First-principles data

| crystal | space group | case | method | defect's donor level by DD-RSH-CAM, below the conduction-band bottom [eV] | defect's acceptor level by DD-RSH-CAM, above the valence-band top [eV] | defect's deepest level by DD-RSH-CAM, from the nearer band edge [eV] |
|---|---|---|---|---|---|---|
| rhombohedral YBiCl6 | R-3, #148 | Ca-for-Y substitution | the study of a defect in DD-RSH-CAM (on r²SCAN+rVV10's structures) | 4.50 | 1.20 | 1.20 |